First-principles data

With optB86b-vdW, we obtain for the (001) face of V$_2$Ru$_2$Ga [Cmcm, orthorhombic] (d$_{slab}$ = 8.3 Å) an E$_{vac}$ − E$_F$ of 4.93 eV.
Calculations on the (001) surface of Pd2Au2AgCu2 [C2/m] (17.7 Å film) with r2SCAN yield an E$_{vac}$ − E$_F$ of 4.77 eV.
With r2SCAN+D3(BJ), we obtain for an isolated sheet of TaNi$_2$Te$_3$ [P2$_1$/m, monoclinic] (thickness 1 layer) an E$_{vac}$ − E$_F$ of 4.63 eV.
Calculations on the (11$\bar{2}$0) face of LiCrSe$_2$ [R$\bar{3}$m, rhombohedral] (d$_{slab}$ = 3.7 Å) with PBEsol yield an E$_{vac}$ − E$_F$ of 4.52 eV.
With PBEsol, we obtain for the (110) face of K$_3$ReH$_6$ [Fm$\bar{3}$m, cubic] (d$_{slab}$ = 6.0 Å) an E$_{vac}$ − E$_F$ of 2.02 eV.
Calculations on the (10$\bar{1}$0) face of TiPdGe [P6$_3$mc, hexagonal] (d$_{slab}$ = 10.9 Å) with PBEsol yield an E$_{vac}$ − E$_F$ of 4.82 eV.
Calculations on the (11$\bar{2}$0) face of Ti$_2$PdN [R$\bar{3}$m, rhombohedral] (d$_{slab}$ = 5.9 Å) with HSE06 yield an E$_{vac}$ − E$_F$ of 3.36 eV.
Calculations on the (001) face of YScPd [Pnma, orthorhombic] (d$_{slab}$ = 12.5 Å) with r2SCAN yield an E$_{vac}$ − E$_F$ of 2.79 eV.
With BEEF-vdW, we obtain for the (110) face of V$_5$WRu$_4$ [P4/mmm, tetragonal] (d$_{slab}$ = 8.5 Å) an E$_{vac}$ − E$_F$ of 4.87 eV.
Calculations on the (110) face of Co$_3$AlSi$_5$ [C2/c, monoclinic] (d$_{slab}$ = 9.7 Å) with r2SCAN yield an E$_{vac}$ − E$_F$ of 4.73 eV.
With LDA, we obtain for a slab model of the (0001) surface of Ti$_6$Al$_2$O (around 9 Å in thickness, indices relative to the ordered structure's axes) an E$_{vac}$ − E$_F$ of 4.68 eV.
Calculations on the (100) face of IrGeSe [P2$_1$, monoclinic] (d$_{slab}$ = 11.2 Å) with OFR2 (remark: doubtful) yield an E$_{vac}$ − E$_F$ of 4.96 eV.
Calculations on an isolated sheet of hexagonal ditungsten trinitride (2-layer slab) with r2SCAN+rVV10 yield an E$_{vac}$ − E$_F$ of 7.23 eV.
With PBEsol, we obtain for the (100) face of Ta$_2$Co [I4/mcm, tetragonal] (d$_{slab}$ = 9.1 Å) an E$_{vac}$ − E$_F$ of 3.81 eV.
Calculations on the (001) face of FeAl$_5$ [Pmma, orthorhombic] (d$_{slab}$ = 13.9 Å) with r2SCAN yield an E$_{vac}$ − E$_F$ of 4.36 eV.
With r2SCAN+rVV10, we obtain for the (0001) face of Ru$_2$Co$_5$ [R$\bar{3}$m, rhombohedral] (d$_{slab}$ = 14.2 Å) an E$_{vac}$ − E$_F$ of 5.44 eV.